Simulation summary

Task: estimate the HSE06 result for CaGeSe2 (R-3m).
Answer: calculated band gap E_g 1.94 eV

Q: What does r²SCAN+U give for Ba3HoCr4(PO4)8 (No. 5)?
A: The cell volume per atom is 13.0 Å3/atom.

Task: estimate the r²SCAN result for CsCu3S2 (No. 12).
Answer: hydrogenic donor ionization energy E_D 22.6 meV, a_B* of a hydrogen-like donor 21.5 angstrom and static dielectric constant for point-charge screening 15.3

Q: What does r²SCAN+rVV10 give for Ag2BeGeS4 (I-4)?
A: The total magnetic moment per atom is 0.00 Bohr magnetons per atom.

Q: What does r²SCAN+rVV10 give for Rh3Te2 (Cmcm)?
A: The heat of formation is -0.29 eV/atom.

Q: What does r²SCAN give for a neutral O-site vacancy in Sr3Nb2O7 (No. 63)?
A: The vacancy-induced change in total magnetic moment is 0.00 μ_B.

Task: estimate the r²SCAN result for NiRh3B3 (No. 148).
Answer: cell volume per atom 10.3 Å3/atom

Task: estimate the r²SCAN result for a (100)-oriented ordered PbHf0.125Zr0.5Ti0.375O3 surface (No. 107) (remark: perhaps lowered by a distortion).
Answer: surface energy 0.87 J m⁻²

Q: What does r²SCAN+rVV10 give for NbSe5 (P-1)?
A: The cell volume per atom is 25.6 Å3/atom.

Task: estimate the r²SCAN result for L12 ScIr3.
Answer: total magnetic moment per atom 0.00 Bohr magnetons per atom

Q: What does HSE06 give for ordered Sr0.75Ca0.25S (No. 65)?
A: The calculated band gap E_g is 3.43 eV.

Task: estimate the r²SCAN result for thorium oxysulfide (No. 129).
Answer: heat of formation -3.36 eV/atom

Task: estimate the r²SCAN+U+rVV10 result for a (010)-oriented NiGeO3 surface (No. 15).
Answer: surface energy 1.30 J m⁻²

Q: What does HSE06 give for ordered Mg0.4Hg0.2Zn0.4Se (No. 8)?
A: The calculated minimum vertical gap between the valence and conduction bands is 2.05 eV.

Q: What does r²SCAN give for Dy2Rh6B (Fm-3m)?
A: The heat of formation is -0.80 eV/atom.

Q: What does r²SCAN give for Ca3La3(BO3)5 (P63mc)?
A: The calculated band gap E_g is 4.98 eV.